DFT results

HSE06 gives a Si-vacancy complex in cubic diamond (C) (charge -1, spin 1/2, about C2h symmetry, nucleus: C with 4 C at 1.54 to 1.56 Å, 1.54 Å from the atom with the most spin, mean of 4 alike) a principal ¹³C hyperfine value (smallest in size) of -5.00 MHz, a principal ¹³C hyperfine value (middle in size) of -6.46 MHz, a principal ¹³C hyperfine value (largest in size) of -6.88 MHz and a core-polarization part of the isotropic ¹³C hyperfine coupling of 0.36 MHz.